DFT results

the gas-phase reaction Hf(NMe2)3(NEtMe) → Hf(NMe2)3 + NEtMe was studied in a collision-limit estimate on r2SCAN-D4//PBE0-D3(BJ) (remark: not checked against measurements), where its log10 of an upper bound on the high-pressure rate constant in s⁻¹ (200 °C) equals -20.1, its log10 of an upper bound on the high-pressure rate constant in s⁻¹ (300 °C) equals -13.2 and its log10 of an upper bound on the high-pressure rate constant in s⁻¹ (400 °C) equals -8.3.